{"formula": "Y2Hf3N6", "sg": "C2/m, #12", "xc": "DFT-r2SCAN", "ΔHf [eV atom⁻¹]": -1.82}
{"formula": "Sr3(BO3)2", "sg": "R-3c, #167", "xc": "DFT-PBEsol", "computed E_gap [eV]": 4.59}
{"formula": "Ag16PdTa15O47F", "sg": "P1, #1", "case": "(121) surface", "xc": "DFT-r2SCAN", "remark": "may be polar", "surface formation energy [J m⁻²]": 1.13}
{"formula": "Th2N2Po", "sg": "I4/mmm, #139", "xc": "DFT-r2SCAN", "magnetic moment [μ_B/atom]": 0.00}
{"formula": "KLiAl2Si2", "sg": "P4/nmm, #129", "case": "(001) surface", "xc": "RPBE", "remark": "relaxed again to a c axis 22% longer than its try's", "RPBE-calculated hydrogen adsorption energy ΔE_H* [eV]": 0.48, "RPBE adsorption energy of OH [eV]": -0.46, "RPBE adsorption energy difference ΔE_H − ΔE_OH [eV]": 0.94}
{"formula": "LiSiBO4", "sg": "I-4, #82", "xc": "DD-r2SCANH", "computed E_gap [eV]": 11.03}
{"formula": "Na3SbO", "sg": "P21, #4", "xc": "r2SCAN+rVV10", "bulk modulus B [GPa]": 22}
{"formula": "Si7C7H9", "sg": "Cm, #8", "xc": "DFT-r2SCAN", "computed E_gap [eV]": 2.82}
{"formula": "B3 BeS", "case": "(110) surface", "xc": "DFT-r2SCAN", "ionization energy [eV]": 6.76}
{"formula": "Cs2Sc6S9", "sg": "P-31m, #162", "xc": "DFT-r2SCAN", "magnetic moment [μ_B/atom]": 0.00}
{"formula": "Rb3BO3", "sg": "P21/c, #14", "xc": "DFT-HSE06", "computed Eg (direct) [eV]": 4.19, "computed Eg (with SOC) [eV]": 4.19}
{"formula": "Hf3C2S2", "sg": "R-3m, #166", "xc": "DFT-r2SCAN", "atomic volume [A^3/atom]": 16.3}
{"formula": "La2Au3Al", "sg": "Pmm2, #25", "xc": "DFT-r2SCAN", "magnetic moment [μ_B/atom]": 0.00}
{"formula": "La4Mn3O12", "sg": "P21/c", "xc": "DFT-r2SCAN", "magnetic moment [μ_B/atom]": 0.00}
{"formula": "Ca3CdO4", "sg": "P4/mmm, #123", "case": "N_O defect", "xc": "r2SCAN+rVV10, against HSE06's band edges", "position of the defect's donor level below E_CBM [eV]": 2.45, "acceptor ionization energy [eV]": 1.57, "depth of the defect's deepest level from the nearer band edge [eV]": 1.57}
{"formula": "FeTi4Sn3O16", "sg": "C2/m, #12", "xc": "r2SCAN+U", "ΔHf [eV atom⁻¹]": -2.51}
{"formula": "skippenite (Bi2TeSe2)", "sg": "R-3m", "case": "(0001) surface", "xc": "DFT-r2SCAN", "ionization energy [eV]": 6.05}
{"formula": "V2F9", "sg": "Cc", "xc": "r2SCAN+U+rVV10", "volumetric mass density [g/cc]": 3.45, "energy relative to the most stable decomposition products [meV/atom]": 24}
{"formula": "Hf(CN2)2", "sg": "R-3", "xc": "DFT-r2SCAN", "ΔHf [eV atom⁻¹]": -0.55}
{"formula": "Ag7AuSi2O8", "sg": "P1, #1", "xc": "DFT-HSE06", "computed E_gap [eV]": 1.93}
{"formula": "NaLi5MgTe4", "sg": "P21/m", "xc": "r2SCAN, over all directions", "CBM effective mass [m_0]": 0.48}
{"formula": "Ta16SiSe8", "sg": "P4mm, #99", "xc": "r2SCAN+D4", "magnetic moment [μ_B/atom]": 0.00}
{"formula": "Ni3CoO6", "sg": "Ia-3", "xc": "DFT-r2SCAN", "volumetric mass density [g/cc]": 6.03, "energy relative to the most stable decomposition products [meV/atom]": 36, "E_coh per atom [eV atom⁻¹]": 4.68, "D(EF) [per eV per atom]": 0.12}
{"formula": "Hf9N8Te8", "sg": "R-3m, #166", "case": "(01-12) surface", "xc": "DFT-r2SCAN", "vacuum work function [eV]": 5.03}